Calculations on triclinic Ba₃Ga₄O₉ (P-1) with r²SCAN yield a calculated density of 5.17 g cm⁻³, an energy relative to competing phases of -19 meV per atom and a cohesive energy of the solid of 5.22 eV per atom.

Calculations on orthorhombic HfMnAl (Imma) with r²SCAN yield a maximum atomic magnetic moment μ_max of 3.25 μ_B, a magnetic polarization J of 0.00 T, an unsigned degree of spin polarisation at EF of 0.00 % and an energy by which FM order is favored over the best competing order of -9 meV per magnetic atom.

Calculations on monoclinic Ni₃Mo₂O₈(TeO₃) (C2/m) with r2SCAN+U yield a bulk modulus B0 of 106 GPa.

Calculations on tetragonal TaMoN (P4/nmm) with linear response in r2SCAN yield a λep (r2SCAN) of 0.41.